Computed values

When S on O's site next to Zr on Hf's site in monoclinic HfO2 (P21/c) (charge +2, on the O site with 3 Hf at 2.04 to 2.14 Å, atom: Zr with 6 O at 2.03 to 2.28 Å and 1 S at 2.50 Å, part of the defect) is calculated with PBEsol ΔSCF on r2SCAN geometries (remark: such values missed their lab check, which had only other elements), the Zr 3d BE shift referenced to the zirconium-on-hafnium defect with charge 0 is 0.27 eV. When Nb-site Pt in amorphous Ni60Nb40 (mean of the per-site values) is calculated with RPBE on r2SCAN geometries (remark: not checked against measurements; a learned potential made the glass; only 2 sites gave a value), the site-substitution energy against elemental bulk Pt and Nb is -0.73 eV. We ran DFT-HSE06 on Mn on the B site (Mn(B)) in cubic BAs (F-43m) (remark: less sure for a partly filled d or f shell; this method missed its lab check) and found that its (0/+1) CTL above the VBM is 0.17 eV, its donor ionization energy (0/+1) is 1.66 eV, its acceptor ionization energy (−1/0) is 0.70 eV and its (−1/0) CTL below the CBM is 1.12 eV. We ran DFT-r2SCAN on a Cr interstitial (Cr(i)) in θ-Al2O3 (in the most stable geometry along its diffusion pathway) (remark: a rival form or path lies close; the supercell may bias an open shell's anisotropy; not checked against measurements) and found that its lowest eigenvalue of the elastic dipole tensor in charge state 0 (positive for lattice expansion) is 9.6 eV, its intermediate eigenvalue of the elastic dipole tensor in charge state 0 (positive for lattice expansion) is 24.8 eV and its highest principal component of the elastic dipole tensor, P_max (charge state 0, positive for expansion of the host) is 28.9 eV. When La on Hf's site in HfZrO4 (Pc) (net spin 2 μB at charge +1 and 1 μB at charge 0) is calculated with DD-r2SCAN (remark: the same atoms are lower as another defect; the host also self-traps holes; such values missed their lab check), the vertical hole photoionization energy of the defect in charge state +1 is 2.41 eV. We ran r2SCAN+rVV10 on the band of the symmetric C-H stretch of CH3 bonded to N (one mode per cell) at the reacting site after the step O-H* + Hf(NMe2)4 → O-Hf(NMe2)3* + HNMe2 on hydroxylated MgO(111) with 13.1 bridging OH groups per nm² (A_cell = 0.9 nm²) (remark: not checked against measurements; the product may have lower forms) and found that its I_IR per cell (E ⊥ surface) is 41 km/mol. We ran DFT-HSE06 on As on Cd's site in zinc-blende CdTe (F-43m) (with the pure elements as reservoirs) (remark: a lower state may be missing; not checked against measurements) and found that its defect formation enthalpy with the Fermi energy at midgap is 2.36 eV, its ground-state defect charge for E_F − E_V = E_g/2 is 1 e, its E_f(q = +1, E_F = E_VBM) is 1.57 eV, its E_f(q = 0, E_F = E_VBM) is 2.83 eV and its E_f(q = -1, E_F = E_VBM) is 4.37 eV. When the reaction Mo(C6H6)2* → Mo(C6H6)* + C6H6* on Si-terminated tetragonal MoSi2(112) precovered with 19.4 Mo per nm² (1.65 nm² cell) is calculated with rev-vdW-DF2 (remark: this method missed its lab check on clean surfaces' barriers; the surface itself rearranges; an adsorbed state may be short-lived; the barrier may be far too high, as the path may not begin at the reactant's lowest pose; only an estimate, as no saddle converged), the reaction barrier measured from the adsorbed reactant is 1.84 eV. When an O atom (bonded to 2 In and 1 Ga; 3.57 Å from the defect) at an O vacancy holding one H (charge -1; as H on metal; the missing O was bonded to 2 In, 1 Ga and 1 Zn; nearest metals Ga at 1.6 Å, In at 2.1 Å, In at 2.2 Å, Zn at 2.9 Å and Zn at 3.0 Å) in amorphous indium gallium zinc oxide with an atomic ratio of In:Ga:Zn = 3:2:1 is calculated with LAK on r2SCAN geometries (remark: such values missed their lab check; a learned potential made the glass; it may ionize in a larger cell; metals trap two of the electrons, and in HSE06 such forms are almost never as stable as charge +1), the NQCC C_Q for ¹⁷O is 5.21 MHz. We ran optB88-vdW//rev-vdW-DF2 on the reaction Al(iPr-amd)(CH3)* → Al(CH3)* + iPr-amd* on Al/Cu-terminated θ-CuAl2(101) (iPr-amd: N,N'-diisopropylacetamidinate) (remark: the same calculation in rev-vdW-DF2 missed its lab check; the surface itself rearranges) and found that its reaction barrier measured from the adsorbed reactant is 1.26 eV. When a C atom (in C12H10Co2O6; bonded to O, C and 2 Co) of reacted dicobalt hexacarbonyl tert-butylacetylene (rearranged) on clean AlN(10-10) (surface concentration Γ = 0.59 nm⁻²) is calculated with r2SCAN ΔSCF on r2SCAN+rVV10 geometries (remark: not checked against measurements; other products may be lower; less sure, as electrons probably drifted into a level that the hole pulls down), the core-level C 1s binding-energy shift (relative to C bonded to O and Co in gaseous CCTBA, a mean over 6 such atoms) is -2.12 eV and the final-state (screening) part of the C 1s shift (relative to C bonded to O and Co in gaseous CCTBA, a mean over 6 such atoms) is -2.00 eV. We ran HSE06-D3(BJ) on r2SCAN+rVV10 geometries on unsupported single-layer h-BN containing one B monovacancy (V_B) with a single S atom on it (where the atom lands) and found that its total spin magnetic moment is 1 μB and its calculated Γ-point energy gap E_g in a supercell with 71 sheet atoms is 2.39 eV. We ran r2SCAN on r2SCAN+rVV10 geometries on a C atom (in C3H8N; bonded to 3 H and N) of the adsorbed product of the step Hf(NEtMe)4 → Hf(NEtMe)3* + NEtMe* on bare α-quartz SiO2(0001), closed by siloxane bridges (surface concentration Γ = 0.70 nm⁻²) (remark: the product may have lower forms) and found that its Bader effective charge of carbon in the ground state is 0.25 e, its net Bader charge of the core-ionized carbon atom, core-hole charge included is -0.79 e and its adsorbate's uptake of Bader electrons in response to core ionisation (overstates the charge transfer) is 0.12. We ran RPBE on a perfect crystal of CsCl-type IrAl (pulled normal to (112) at 0 K with the lateral lattice held and no shear, in its smallest cell, which allows no slip, tension positive) and found that its normal stress at 0% strain is 0.1 GPa, its normal stress at 3% strain is 9.2 GPa, its normal stress at 6% strain is 15.9 GPa, its normal stress at 9% strain is 20.9 GPa, its normal stress at 12% strain is 24.3 GPa and its normal stress at 15% strain is 26.4 GPa. When the dipolar dissociation (DD) channel e⁻ + Mg(OAc)2 → [OAc]⁻ + [Mg(OAc)]⁺ + e⁻ (gas phase) is calculated with CCSD(T)//ωB97X-D3(BJ) (remark: not checked against measurements), the thermochemical onset at 0 K is 9.15 eV. We ran optB88-vdW//rev-vdW-DF2 on the reaction Rh(hfac)(CO)2(g) + 9/2 H2(g) + 3/2 O2(g) → Rh(s) + CF3CHO(g) + CO2(g) + 3 CO(g) + CH4(g) + H2O(g) + 3 HF(g) (hfac: hexafluoroacetylacetonate) (remark: this method missed its lab check, putting depositions too far uphill) and found that its ZPE-uncorrected reaction energy (electronic energies only) is -6.29 eV, its Gibbs reaction energy at 200 °C, all gases at 1 bar each is -8.55 eV, its Gibbs reaction energy at 300 °C, all gases at 1 bar each is -9.12 eV and its Gibbs reaction energy at 400 °C, all gases at 1 bar each is -9.66 eV.